{"compound": "Br6 K2 Li1 Sb1", "space_group": "R-3, No. 148", "method": "r²SCAN+rVV10", "ΔEf [eV/atom]": -1.4}
{"compound": "F6 Na1 W1", "space_group": "C2/m, No. 12", "method": "r²SCAN+U", "VBM offset between the two spin channels [eV]": 3.83, "E_CBM(opposite spin) − E_CBM [eV]": 0.48}
{"compound": "La2AgAl2", "space_group": "C2/m", "method": "r2SCAN meta-GGA", "CIELAB lightness": 83, "color coordinate a*": -1, "CIELAB b* (+ yellow, − blue)": 1, "C*": 1}
{"compound": "N2 Se1 U2", "space_group": "P-3m1, No. 164", "method": "r2SCAN meta-GGA", "bare conduction-electron plasma energy Ep [eV]": 0.96, "smallest principal Drude plasma energy ħω_p [eV]": 0.18, "solar absorptance at zero transmittance [%]": 68, "luminous transmittance T_lum for a 10 nm thin film [%]": 59, "mean ε2 over 800–2500 nm (interband only, no Drude term)": 11}